crystal & symmetry & theory & remark & result \\
\hline
CaIr$_{2}$O$_{6}$ & P$\bar{3}$1m & DFT-HSE06 & doubtful: the result may have an error that comes from the set-up or the analysis & frequency of the lowest Γ-point optical mode (negative values denote imaginary frequencies) -2188 1/cm \\
BaAg$_{2}$SnO$_{4}$ & I222 & DFT-r2SCAN & - & theoretical density 6.691 g/cm³; average nearest-neighbor distance 2.152 Å; lattice parameter along the a axis 6.003 Å; lattice parameter b 6.135 Å; c 7.221 Å; average O-site bond length (2 nearest neighbors) 2.094 Å \\